compound  method  net moment [μB per atom]
FeSi-type ruthenium monosilicide  r2SCANh  0.00